Simulation summary

r2SCAN meta-GGA run on ZrTiAs [I4/mmm], (103) surface plane, As termination above Zr finished: work function Φ = 4.25 eV
r2SCAN+U run on Ba2CoGe2O7 [P-42_1m], (100) surface plane, half a layer of CoO termination above O finished: m_loc of the uppermost Co sites = 2.40 μB